Simulation summary

With r²SCAN shifted to the HSE06 gap, we obtain for NaSrRuO₄ (I4mm) a refractive index extrapolated to infinite wavelength of 2.46, an optical dielectric constant of 6.04, a RI at 589 nm of 2.81, a birefringence in the long-wavelength limit of 0.128, a Δn(589 nm) of 0.346 and an E_onset (direct absorption, α = 1/μm) of 2.52 eV.

With r²SCAN+rVV10 shifted to the HSE06 gap, we obtain for KAlP₂S₆ (Fdd2) a refractive index extrapolated to infinite wavelength of 2.12, an optical dielectric constant of 4.49, a RI at 589 nm of 2.20, a birefringence in the long-wavelength limit of 0.179, a Δn(589 nm) of 0.207 and an Abbe value of 19.

Calculations on TlTcH₂Cl₈ (C2/m) with r²SCAN+rVV10 shifted to the HSE06 gap yield a refractive index extrapolated to infinite wavelength of 2.52, an optical dielectric constant of 6.34, a birefringence in the long-wavelength limit of 1.294, a Δn(589 nm) of 0.225, an E_onset (direct absorption, α = 1/μm) of 1.13 eV and a calculated E_onset − E_g of 0.46 eV.

With r²SCAN+rVV10 shifted to the HSE06 gap, we obtain for RhSbS₃ (P2₁/m) a refractive index extrapolated to infinite wavelength of 4.07, an optical dielectric constant of 16.6, a RI at 589 nm of 4.10, a birefringence in the long-wavelength limit of 0.837, a Δn(589 nm) of 0.667 and an E_onset (direct absorption, α = 1/μm) of 1.08 eV.

With r²SCAN shifted to the HSE06 gap, we obtain for AgAlO2 (P63/mmc) a refractive index extrapolated to infinite wavelength of 2.18, an optical dielectric constant of 4.77, a RI at 589 nm of 2.27, a birefringence in the long-wavelength limit of 0.079, a Δn(589 nm) of 0.107 and an Abbe value of 19.

Calculations on CsPuBS₄ (P1̄) with r²SCAN shifted to the HSE06 gap yield a refractive index extrapolated to infinite wavelength of 2.55, an optical dielectric constant of 6.48, a RI at 589 nm of 2.36, a birefringence in the long-wavelength limit of 0.386, a Δn(589 nm) of 0.499 and an E_onset (direct absorption, α = 1/μm) of 1.36 eV.

Calculations on Ba2ScO3F (I4mm) with r²SCAN shifted to the HSE06 gap yield a refractive index extrapolated to infinite wavelength of 1.88, an optical dielectric constant of 3.54, a RI at 589 nm of 1.91, a birefringence in the long-wavelength limit of 0.006, a Δn(589 nm) of 0.006 and an Abbe value of 40.

Calculations on C₁₄H₈N₆S₂ (P1̄) with r²SCAN+rVV10 shifted to the HSE06 gap yield a refractive index extrapolated to infinite wavelength of 1.95, an optical dielectric constant of 3.80, a RI at 589 nm of 2.04, a birefringence in the long-wavelength limit of 0.288, a Δn(589 nm) of 0.337 and an Abbe value of 14.

Calculations on NbIBrCl₂ (Immm) with r²SCAN+rVV10 shifted to the HSE06 gap yield a refractive index extrapolated to infinite wavelength of 2.39, an optical dielectric constant of 5.70, a RI at 589 nm of 2.67, a birefringence in the long-wavelength limit of 0.212, a Δn(589 nm) of 0.357 and an E_onset (direct absorption, α = 1/μm) of 2.36 eV.

Calculations on Sr₄AsPBr₂ (P2/m) with r²SCAN+rVV10 shifted to the HSE06 gap yield a refractive index extrapolated to infinite wavelength of 2.29, an optical dielectric constant of 5.23, a RI at 589 nm of 2.60, a birefringence in the long-wavelength limit of 0.022, a Δn(589 nm) of 0.154 and an E_onset (direct absorption, α = 1/μm) of 2.27 eV.

Calculations on K₂NaMoO₃F₃ (P4₂nm) with r²SCAN shifted to the HSE06 gap yield a refractive index extrapolated to infinite wavelength of 1.72, an optical dielectric constant of 2.96, a RI at 589 nm of 1.75, a birefringence in the long-wavelength limit of 0.024, a Δn(589 nm) of 0.030 and an Abbe value of 29.

Calculations on RbPbI2F (P4/mmm) with r²SCAN+rVV10 shifted to the HSE06 gap yield a refractive index extrapolated to infinite wavelength of 2.14, an optical dielectric constant of 4.57, a RI at 589 nm of 2.47, a birefringence in the long-wavelength limit of 0.492, a Δn(589 nm) of 0.879 and an E_onset (direct absorption, α = 1/μm) of 2.14 eV.

Calculations on KNa₂TlI₄ (P2/m) with r²SCAN shifted to the HSE06 gap+SOC yield a refractive index extrapolated to infinite wavelength of 1.98, an optical dielectric constant of 3.93, a RI at 589 nm of 2.07, a birefringence in the long-wavelength limit of 0.039, a Δn(589 nm) of 0.050 and an Abbe value of 14.

Calculations on MgNi(OH)₂Cl₂ (P3m1) with r²SCAN+U+rVV10 shifted to the HSE06 gap yield a refractive index extrapolated to infinite wavelength of 1.77, an optical dielectric constant of 3.13, a RI at 589 nm of 1.79, a birefringence in the long-wavelength limit of 0.001, a Δn(589 nm) of 0.004 and an Abbe value of 45.

With r²SCAN+U shifted to the HSE06 gap, we obtain for NiSiO₃ (C2/c) a refractive index extrapolated to infinite wavelength of 1.74, an optical dielectric constant of 3.01, a RI at 589 nm of 1.76, a birefringence in the long-wavelength limit of 0.042, a Δn(589 nm) of 0.045 and an Abbe value of 55.

Calculations on Gd₃NbO₇ (Pc) with r²SCAN shifted to the HSE06 gap yield a refractive index extrapolated to infinite wavelength of 2.06, an optical dielectric constant of 4.26, a RI at 589 nm of 2.11, a birefringence in the long-wavelength limit of 0.087, a Δn(589 nm) of 0.095 and an Abbe value of 34.

Calculations on BaMgF4 (Cmcm) with r²SCAN shifted to the HSE06 gap yield a refractive index extrapolated to infinite wavelength of 1.49, an optical dielectric constant of 2.22, a RI at 589 nm of 1.50, a birefringence in the long-wavelength limit of 0.016, a Δn(589 nm) of 0.017 and an Abbe value of 100. Experiment gives BaMgF4 (Cmc21) a refractive index of 1.448 (single crystal, at 644.025 nm, least principal value, 295 K).

Calculations on TlHoCoCl₆ (P312) with r²SCAN+U+rVV10 shifted to the HSE06 gap yield a refractive index extrapolated to infinite wavelength of 1.80, an optical dielectric constant of 3.24, a RI at 589 nm of 1.84, a birefringence in the long-wavelength limit of 0.004, a Δn(589 nm) of 0.005 and an Abbe value of 31.

With r²SCAN+rVV10 shifted to the HSE06 gap, we obtain for YPSe₃S (P1̄) a refractive index extrapolated to infinite wavelength of 2.47, an optical dielectric constant of 6.10, a RI at 589 nm of 2.64, a birefringence in the long-wavelength limit of 0.180, a Δn(589 nm) of 0.231 and an E_onset (direct absorption, α = 1/μm) of 2.61 eV.

With r²SCAN+U shifted to the HSE06 gap, we obtain for Cs₃U₂Ge₂O₁₁ (P2₁/c) a refractive index extrapolated to infinite wavelength of 1.78, an optical dielectric constant of 3.15, a RI at 589 nm of 1.80, a birefringence in the long-wavelength limit of 0.039, a Δn(589 nm) of 0.046 and an Abbe value of 38.

With r²SCAN shifted to the HSE06 gap, we obtain for Ce₃AlS₆ (Cmc2₁) a refractive index extrapolated to infinite wavelength of 2.22, an optical dielectric constant of 4.92, a RI at 589 nm of 2.30, a birefringence in the long-wavelength limit of 0.036, a Δn(589 nm) of 0.044 and an E_onset (direct absorption, α = 1/μm) of 2.76 eV.

Calculations on ZnInGaSe2S2 (P1) with r²SCAN shifted to the HSE06 gap yield a refractive index extrapolated to infinite wavelength of 2.44, an optical dielectric constant of 5.95, a RI at 589 nm of 2.61, a birefringence in the long-wavelength limit of 0.022, a Δn(589 nm) of 0.034 and an E_onset (direct absorption, α = 1/μm) of 2.62 eV.

With r²SCAN shifted to the HSE06 gap, we obtain for Mg₂CoCr₃S₈ (R3̄m) a refractive index extrapolated to infinite wavelength of 2.66, an optical dielectric constant of 7.06, a RI at 589 nm of 2.93, a birefringence in the long-wavelength limit of 0.064, a Δn(589 nm) of 0.110 and an E_onset (direct absorption, α = 1/μm) of 2.39 eV.

With r²SCAN shifted to the HSE06 gap, we obtain for Cs₂KPdF₆ (I4/mmm) a refractive index extrapolated to infinite wavelength of 1.58, an optical dielectric constant of 2.49, a RI at 589 nm of 1.60, a birefringence in the long-wavelength limit of 0.016, a Δn(589 nm) of 0.010 and an Abbe value of 37.